With r2SCAN+rVV10 with HSE06 band edges, we obtain for the RuSb2(010)/Cu2O(110) interface a hole barrier from RuSb2 into Cu2O of 0.652 eV and an electron barrier from Cu2O into RuSb2 of -0.779 eV.